## Bi2Br3PTe3 in P31m
HSE06 with spin-orbit coupling results
fraction of the CBM spin texture along a single axis (HSE06): 50 %
HSE06 spin-splitting energy ΔE at the CBM: 101 meV
HSE06+SOC band gap: 0.59 eV
fraction of the valence-band-edge spin texture along a single axis (HSE06): 50 %
spin splitting at the top of the valence band with the HSE06 hybrid functional: 153 meV
VBM k-linear spin-splitting strength (HSE06+SOC): 1.89 eV Å

## Bi2ILaTe4 in P3m1
HSE06 with spin-orbit coupling results
fraction of the CBM spin texture along a single axis (HSE06): 50 %
HSE06 spin-splitting energy ΔE at the CBM: 315 meV
HSE06+SOC band gap: 0.23 eV
fraction of the valence-band-edge spin texture along a single axis (HSE06): 50 %
spin splitting at the top of the valence band with the HSE06 hybrid functional: 161 meV
VBM k-linear spin-splitting strength (HSE06+SOC): 2.03 eV Å